ZnO in P63/mmc by LDA -> calculated E<sub>g</sub> 0.6 eV; vs expt.: ZnO (hexagonal): band gap 3.3 eV (298 K, direct, approximate)
Y<sub>3</sub>ScIn<sub>2</sub>N<sub>6</sub> in Pmmm by HSE06 -> calculated E<sub>g</sub> 1.4 eV